Simulation summary

[r2SCAN+rVV10] Ge(SO4)2·2H2O (P21/c): hole DOS effective mass = 7.3 m₀, NV (300 K) = 5e+20 per cm³, E(VB) − E(VB−1) = 0.00 eV